Calculated properties

hybrid DFT (HSE06) run on stannite Cu2CdSiTe4 in I-42m, (100) surface, 15.2 Å film finished: calculated smallest direct gap = 1.254 eV
BEEF-vdW run on CdMgRb2F6 in Fm-3m, cubic finished: calculated smallest direct gap = 5.490 eV
DFT (r2SCAN) run on CoI3 in R-3, sheet, 2 layers finished: calculated smallest direct gap = 1.074 eV
DFT-LDA run on cubic HgF2 finished: calculated smallest direct gap = 0.667 eV
hybrid DFT (HSE06) run on cuprite Cu2O, (311) surface plane, 7.6 Å thick film finished: calculated smallest direct gap = 0.905 eV; vs measured: bulk Cu2O (Pn-3m): band gap = 2.0 eV (0 K)
GAM run on HgCd2Te3 in Pmn21, orthorhombic, (100) surface plane, 6.9 Å thick film finished: calculated smallest direct gap = 1.189 eV
hybrid DFT (HSE06) run on Hg2Cd3S3Se2 in C2, monoclinic, (100) surface plane, 9.4 Å thick film finished: calculated smallest direct gap = 2.226 eV
HSE12 run on AlScY2O6 in P21/c, monoclinic finished: calculated smallest direct gap = 7.058 eV
HISS+SOC run on Zn2MgP2, (11-20) slab, ≈8-Å-thick layer with the outermost Zn substituted by Cd, indices in the ordered crystal's lattice basis finished: calculated smallest direct gap = 1.286 eV
DFT (PBEsol) run on GeSi4 in I41/amd, tetragonal finished: calculated smallest direct gap = 0.350 eV
DFT (r2SCAN) run on KAsF6 in C2/m, monoclinic, (001) surface plane, 16.8 Å thick film finished: calculated smallest direct gap = 6.699 eV
sX-LDA run on Ge3Si in P21/m, monoclinic finished: calculated smallest direct gap = 0.213 eV